{"formula": "ZrAgAl", "sg": "P6̄m2", "xc": "r2SCAN+rVV10+SOC", "density of states N(E) averaged over approximately E_F ± 0.2 eV [states/eV per atom]": 0.582, "Fermi-surface average of v_F [10⁵ m/s]": 4.065}
{"formula": "CaMgLa₂(110) surface", "sg": "P4/mmm", "case": "t_film = 14.1 Å", "xc": "r²SCAN", "density of states N(E) averaged over approximately E_F ± 0.2 eV [states/eV per atom]": 0.959}
{"formula": "CoPtGe₄", "sg": "R3̄m", "xc": "r2SCAN+rVV10", "density of states N(E) averaged over approximately E_F ± 0.2 eV [states/eV per atom]": 0.232}
{"formula": "TaPd₂Cu(110) surface", "sg": "P4/mmm", "case": "t_film = 8.0 Å", "xc": "HSE", "remark": "doubtful", "density of states N(E) averaged over approximately E_F ± 0.2 eV [states/eV per atom]": 0.555}